DFT results

Crystal, Symmetry, Method, Result
Y₂Rh₃Sb, "P6₃/mmc, hexagonal", r2SCAN, quadrupole coupling size (Sb) 31.2 MHz; highest NQR line (Sb) 9.36 MHz
Hf₃NbSn₂C₂, "P3m1, trigonal", r2SCAN, states at the Fermi level 0.45 per eV per atom
Mg₂Hf₃Zn₂, "Cmmm, orthorhombic", r2SCAN, nearest neighbours (Mg–Zn) 2.82 Å; nearest neighbours (Hf–Zn) 2.92 Å; nearest neighbours (Hf–Hf) 3.10 Å
Tl₃AcU₂Te₆, "C2/m, monoclinic", r²SCAN+rVV10, electron density of states mass 2.2 m_e; effective density of conduction states at 300 K 8e+19 per cm³; distance to the next conduction band of its spin 0.01 eV; hole mass 2.0 m_e; hole density of states mass 6.5 m_e; effective density of valence states at 300 K 4.2e+20 per cm³
Ba₂Zr₃O₈, "C2/m, monoclinic", r2SCAN, mean electron effective mass 1.60 m_e
BaAg₂SbSe₄, "I222, orthorhombic", r²SCAN+rVV10, formation energy -0.68 eV/atom
La₂Pt₃AuSi₄, "P4̄m2, tetragonal", r2SCAN, volume 18.6 Å³/atom
ordered MgSe₀.₈S₀.₂, "Immm, orthorhombic", r2SCAN, field gradient Vzz (S) 1.24 ×10²¹ V/m²; field gradient's asymmetry (S) 0.44; quadrupole coupling size (S) 2.08 MHz; highest NQR line (S) 1.07 MHz